Simulation summary

α-Al2O3 [R-3c], Pb on Al's site, charge 0, spin 1/2, about C3 symmetry, nucleus: O with 4 Al at 1.81 to 2.01 Å, 4.21 Å from the atom with the most spin, mean of 3 alike / r2SCAN on HSE06 geometries (remark: the sign means little, as η is near 1) / quadrupole coupling eQVzz/h of ¹⁷O -2.14 MHz
monoclinic HfO$_{2}$ [P2$_{1}$/c], defect pair of a La-on-Hf substitution and a W-on-Hf substitution, charge -1, spin 1, about C1 symmetry, nucleus: O with 1 W at 2.00 Å, 1 Hf at 2.03 Å and 1 La at 2.41 Å, 2.0 Å from the atom with the most spin / r2SCAN on HSE06 geometries / quadrupole coupling eQVzz/h of ¹⁷O -2.86 MHz / net spin on the atom (in its Voronoi cell) 0.067 electrons
monoclinic Ga$_{2}$O$_{3}$, defect pair of a Fe-on-Ga substitution and a Zn-on-Ga substitution, charge -1, spin 5/2, on the Ga site with 4 O at a mean 1.84 Å and the Ga site with 6 O at a mean 2.00 Å, about C1 symmetry, nucleus: O with 2 Ga at 1.83 Å and 1 Fe at 1.97 Å, 1.97 Å from the atom with the most spin / r2SCAN on HSE06 geometries / quadrupole coupling eQVzz/h of ¹⁷O 5.75 MHz / net spin on the atom (in its Voronoi cell) 0.114 electrons
HfSiO4 [I41/amd], Mn on Hf's site, charge -1, spin 2, about C2v symmetry, nucleus: O with 1 Si at 1.60 Å and 1 Hf at 2.01 Å, 2.58 Å from the atom with the most spin, mean of 2 alike / r2SCAN on HSE06 geometries / quadrupole coupling eQVzz/h of ¹⁷O -3.18 MHz / net spin on the atom (in its Voronoi cell) 0.025 electrons
hexagonal La2O3 [P-3m1], N on O's site next to a vacancy of La, charge -3, spin 1/2, on the O site with 6 La at a mean 2.73 Å, about C1 symmetry, nucleus: O with 3 La at 2.28 to 2.31 Å, 3.44 Å from the atom with the most spin, mean of 2 alike / r2SCAN on HSE06 geometries (remark: the sign means little, as η is near 1) / quadrupole coupling eQVzz/h of ¹⁷O 1.05 MHz
argutite (GeO$_{2}$), Cu-on-Ge substitution, charge -2, spin 1/2, about C2h symmetry, nucleus: O with 2 Ge at 1.80 to 1.81 Å and 1 Cu at 2.00 Å, 2.0 Å from the atom with the most spin, mean of 2 alike / r2SCAN on HSE06 geometries (remark: the sign means little, as η is near 1) / quadrupole coupling eQVzz/h of ¹⁷O -6.94 MHz
monoclinic O$_{2}$Zr, defect pair of a N-on-O substitution and a Ta-on-Zr substitution, charge -1, spin 1/2, on the O site with 4 Zr at a mean 2.21 Å, about C1 symmetry, nucleus: O with 2 Zr at 2.07 to 2.14 Å and 1 Ta at 2.10 Å, 2.1 Å from the atom with the most spin / r2SCAN on HSE06 geometries / quadrupole coupling eQVzz/h of ¹⁷O -1.29 MHz / net spin on the atom (in its Voronoi cell) 0.015 electrons
cubic Y2O3 [Ia-3], vacancy of O next to a vacancy of Y, charge -2, spin 1/2, on the Y site with 6 O at a mean 2.28 Å, about C1 symmetry, nucleus: O with 4 Y at 2.23 to 2.38 Å, 2.25 Å from the atom with the most spin / r2SCAN on HSE06 geometries (remark: the sign means little, as η is near 1) / quadrupole coupling eQVzz/h of ¹⁷O -0.87 MHz